{"compound": "gas-phase dissociation Ta(NtBu)(NH2)3 → Ta(NtBu)(NH2)2 + NH2", "method": "ωB97M-V//ωB97X-D3(BJ)", "remark": "not checked against measurements", "ΔE_diss(0 K) [eV]": 4.43}
{"compound": "MgH(OH) → Mg(OH) + H (gas phase)", "method": "PBE0-D3(BJ)//ωB97X-D3(BJ)", "remark": "not checked against measurements", "ΔE_diss(0 K) [eV]": 2.79}
{"compound": "InCl3(NH3) → InCl2(NH3) + Cl (gas phase)", "method": "PBE0-D3(BJ)//ωB97X-D3(BJ)", "remark": "not checked against measurements", "ΔE_diss(0 K) [eV]": 3.94}
{"compound": "gas-phase dissociation ZnEt(NEt2) → Zn(NEt2) + C2H5", "method": "PBE0-D3(BJ)//ωB97X-D3(BJ)", "remark": "not checked against measurements", "ΔE_diss(0 K) [eV]": 2.90}